Simulation summary

Formula  Symmetry  Case  Theory  Result  measured
Rb2CaSiO4  I-4  -  r2SCAN meta-GGA  ρ 3.53 g/cm^3; energy relative to competing phases 27 meV/atom; cohesive energy E_c 5.11 eV/atom  -
LiAlTe2  P3m1  -  r2SCAN+D4  ρ 4.06 g/cm^3; energy relative to competing phases 116 meV/atom  -
RuAsTe  P21/c  -  r2SCAN+rVV10  ρ 8.52 g/cm^3; energy relative to competing phases -51 meV/atom; cohesive energy E_c 4.58 eV/atom  density 8.58 g/cm³ (arsenopyrite type, 298 K, X-ray density)
Ba2LuBiO6  Fm-3m  -  r2SCAN+rVV10  ρ 8.16 g/cm^3; cohesive energy E_c 5.62 eV/atom  -
K2LiAlAs2  Pmmn  -  r2SCAN+rVV10  ρ 2.73 g/cm^3; cohesive energy E_c 2.89 eV/atom  -
PrAgSb2  P4/nmm  -  r2SCAN meta-GGA  ρ 7.79 g/cm^3; energy relative to competing phases -66 meV/atom; density of states at the Fermi energy 0.17 per eV per atom  -
SrTa2O6  P-31m  -  r2SCAN meta-GGA  ρ 6.98 g/cm^3; energy relative to competing phases 36 meV/atom; cohesive energy E_c 7.12 eV/atom  -
LiAl(CN2)2  C2/m  -  DFT-LDA  ρ 2.55 g/cm^3  -
ZnNbVO6  Cm  -  r2SCAN meta-GGA  ρ 4.85 g/cm^3; energy relative to competing phases 56 meV/atom; cohesive energy E_c 5.74 eV/atom  -
YCoB4  Pbam  -  r2SCAN meta-GGA  ρ 5.56 g/cm^3; energy relative to competing phases -16 meV/atom; cohesive energy E_c 6.18 eV/atom; density of states at the Fermi energy 0.06 per eV per atom  -
PaSe  R-3m  no spin  r2SCAN meta-GGA  ρ 10.92 g/cm^3; cohesive energy E_c 5.76 eV/atom; density of states at the Fermi energy 1.739 per eV per atom  -
Li2CoRhO4  R-3m  -  DFT (PBEsol)  ρ 5.79 g/cm^3  -
LiMg2Au  F-43m  -  r2SCAN meta-GGA  ρ 6.01 g/cm^3; energy relative to competing phases 126 meV/atom; cohesive energy E_c 2.47 eV/atom; density of states at the Fermi energy 0.30 per eV per atom  -
Pd2HfGa  Fm-3m  -  r2SCAN+rVV10  ρ 11.97 g/cm^3; energy relative to competing phases 35 meV/atom; cohesive energy E_c 5.42 eV/atom; density of states at the Fermi energy 0.53 per eV per atom  -
SrHgSbH  P3m1  -  r2SCAN meta-GGA  ρ 7.10 g/cm^3; energy relative to competing phases 44 meV/atom; cohesive energy E_c 2.35 eV/atom  -
ThBe2Si2  I4/mmm  -  r2SCAN+rVV10  ρ 6.53 g/cm^3; energy relative to competing phases 75 meV/atom; cohesive energy E_c 5.10 eV/atom; density of states at the Fermi energy 0.36 per eV per atom  -
InNbOF4  P21/c  -  r2SCAN+rVV10  ρ 4.51 g/cm^3; energy relative to competing phases 10 meV/atom; cohesive energy E_c 5.14 eV/atom  -
ZnNi(CN)4  I-4m2  -  r2SCAN meta-GGA  ρ 2.17 g/cm^3; energy relative to competing phases 260 meV/atom; cohesive energy E_c 5.39 eV/atom  -
Nd2TiO2N2  P42/ncm  no spin  r2SCAN meta-GGA  ρ 6.88 g/cm^3  -
tetragonal Ag2HgI4  -  -  DFT (PBE)  ρ 5.47 g/cm^3; energy relative to competing phases -6 meV/atom; cohesive energy E_c 1.79 eV/atom  density 6.02 g/cm³
Li3Th(CN2)3(N3)  R-3m  -  r2SCAN meta-GGA  ρ 3.39 g/cm^3; cohesive energy E_c 5.37 eV/atom  -
P4S3  R3m  -  r2SCAN+rVV10  ρ 2.17 g/cm^3; energy relative to competing phases 5 meV/atom; cohesive energy E_c 3.50 eV/atom  P4S3 (Pnma): density 2 g/cm³ (293 K)
BiGaO3  R3c  -  r2SCAN meta-GGA  ρ 8.95 g/cm^3; energy relative to competing phases 51 meV/atom; cohesive energy E_c 4.38 eV/atom  -
Na4SrAs2  R-3m  -  r2SCAN+rVV10  ρ 3.12 g/cm^3; energy relative to competing phases 38 meV/atom; cohesive energy E_c 2.53 eV/atom  -